Calculated properties

With r²SCAN, we obtain for SrPtP in P-6m2 an interband ε2 (3 eV) of 3.3 and an interband ε2 (5 eV) of 6.6.